Computed values

formula & space group & case & method & result \\
\hline
Sn2Ge5Si5 & P3m1 & +2% uniaxial strain along [11-20] & GFN1-xTB (tight binding) & strain-induced change in total energy 2.130 meV atom⁻¹; longitudinal stress in uniaxial tension (+) or compression (−) 1.424 GPa \\
Al₃PAsSb & Cm & (001)-plane biaxial strain: +3% & SevenNet-l3i5 (machine-learned potential) & strain-induced change in total energy 13.37 meV atom⁻¹; half-trace of the in-plane stress tensor (compression negative) 2.836 GPa \\
perovskite MgGeO3 & Pnma & +1% biaxial strain in the (001) plane, other dimensions held & rigid-ion Morse (force field) & strain-induced change in total energy 3.052 meV atom⁻¹; half-trace of the in-plane stress tensor (compression negative) 5.080 GPa \\
Sr₂HfTiO₆ & Pmm2 & shear strain of +3% between the [010] and [100] directions & DFT (PBEsol) & strain-induced change in total energy 3.418 meV atom⁻¹; σ_shear 2.826 GPa \\